{"formula": "ruthenium", "xc": "r2SCAN meta-GGA", "magnetic moment per atom [μ_B/atom]": 0.00}